1. cubic VIr3 (Pm-3m, cubic): HSE06 density of states within about 0.2 eV of the Fermi energy 0.291 states/eV per atom, average Fermi velocity 8.026 10⁵ m/s
2. orthorhombic SrYGa2 (Amm2, orthorhombic): HSE06 (remark: doubtful: the average over energy may be far from the value at the Fermi level itself, and can even change the other way) density of states within about 0.2 eV of the Fermi energy 0.388 states/eV per atom
3. orthorhombic Al5Ge (Cmmm, orthorhombic): r²SCAN density of states within about 0.2 eV of the Fermi energy 0.381 states/eV per atom
4. TaVB4 (P6/mmm): r²SCAN+SOC density of states within about 0.2 eV of the Fermi energy 0.376 states/eV per atom
5. Heusler FeCo2Ga, +2.4% (001) biaxial strain, out-of-plane dimension fixed: PBEsol density of states within about 0.2 eV of the Fermi energy 0.307 states/eV per atom, average Fermi velocity 5.654 10⁵ m/s, spin polarisation near the Fermi level 47.08 %, maximum atom-resolved spin moment 2.805 μB, strain energy Es 17.68 meV/atom, average of the two in-plane principal stresses (tension taken as positive) 9.927 GPa
6. monoclinic Ti2Ta3 (C2/m, monoclinic): r²SCAN+SOC density of states within about 0.2 eV of the Fermi energy 1.529 states/eV per atom
7. 1T-CrSe2: PBEsol density of states within about 0.2 eV of the Fermi energy 0.578 states/eV per atom, average Fermi velocity 3.829 10⁵ m/s, spin polarisation near the Fermi level 66.51 %, maximum atom-resolved spin moment 2.851 μB
8. cubic Fe (Fm-3m, cubic): WC (remark: doubtful) density of states within about 0.2 eV of the Fermi energy 1.623 states/eV per atom, average Fermi velocity 3.741 10⁵ m/s
9. monoclinic ZrTiSi2 (P2_1/m, monoclinic): PBEsol density of states within about 0.2 eV of the Fermi energy 0.298 states/eV per atom, VRH shear modulus G 98.93 GPa, Young's modulus (Voigt–Reuss–Hill average) 243.9 GPa, energy per atom referenced to the Pmn21 structure 16.12 meV/atom, isotropic Poisson ratio (VRH) 0.233, longitudinal wave velocity of the polycrystalline aggregate 7.480 km/s
10. tetragonal ScNi2Si2 (I4/mmm, tetragonal): LDA density of states within about 0.2 eV of the Fermi energy 0.697 states/eV per atom
11. cubic MgTi3N (Pm-3m, cubic), constrained to the MgZr3N lattice: LDA density of states within about 0.2 eV of the Fermi energy 0.881 states/eV per atom
12. monoclinic Ga3AlN3As (Pm, monoclinic): WC density of states within about 0.2 eV of the Fermi energy 0.053 states/eV per atom
13. trigonal Ta2Mo3VC3 (P3m1, trigonal): BEEF-vdW density of states within about 0.2 eV of the Fermi energy 0.480 states/eV per atom
14. orthorhombic Hf5Cr (Cmmm, orthorhombic): HSE06 density of states within about 0.2 eV of the Fermi energy 0.805 states/eV per atom
15. WP4 (C2/m): LDA density of states within about 0.2 eV of the Fermi energy 0.324 states/eV per atom
16. rhombohedral Ga4AlN2Sb3 (R3m, rhombohedral): PBEsol density of states within about 0.2 eV of the Fermi energy 0.310 states/eV per atom
17. FeRh4Ge3 (P4/mmm), on the lattice of FeCo4Ge3: PBEsol density of states within about 0.2 eV of the Fermi energy 0.812 states/eV per atom, spin polarisation near the Fermi level -34.65 %, maximum atom-resolved spin moment 2.735 μB
18. tetragonal MgPt2In (I4/mmm, tetragonal), ε_biax = +1.5% in the (001) plane: optB88-vdW density of states within about 0.2 eV of the Fermi energy 0.458 states/eV per atom, average Fermi velocity 6.693 10⁵ m/s, strain energy Es 1.887 meV/atom, average of the two in-plane principal stresses (tension taken as positive) 0.257 GPa
19. Ni4SeTe3 (R3m): r²SCAN density of states within about 0.2 eV of the Fermi energy 0.887 states/eV per atom
20. BaN2 (I4/mmm): HSE06 density of states within about 0.2 eV of the Fermi energy 0.429 states/eV per atom, average Fermi velocity 6.927 10⁵ m/s
21. tetragonal NdInOSe2 (P4/nmm, tetragonal): PBEsol+SOC density of states within about 0.2 eV of the Fermi energy 1.197 states/eV per atom, maximum atom-resolved spin moment 2.753 μB, max. abs. orbital moment on a single atom 2.173 μB
22. tetragonal NaBaTi2O6 (P4/mmm, tetragonal): LDA density of states within about 0.2 eV of the Fermi energy 0.510 states/eV per atom
23. orthorhombic ZrRhPtPd (Pmmm, orthorhombic): PBEsol density of states within about 0.2 eV of the Fermi energy 0.755 states/eV per atom, average Fermi velocity 3.381 10⁵ m/s, VRH shear modulus G 110.1 GPa, Young's modulus (Voigt–Reuss–Hill average) 284.6 GPa, Drude ħω_p (rms average over x, y and z) 4.365 eV, direction-averaged resistivity scaling figure of merit (ρ0λ) 10.68 10⁻¹⁶ Ω m²
24. Au4AgIn (C2/m), +1.6% uniaxial strain along [001], other dimensions held: r²SCAN density of states within about 0.2 eV of the Fermi energy 0.299 states/eV per atom, strain energy Es 2.259 meV/atom, uniaxial tensile stress (negative in compression) 2.359 GPa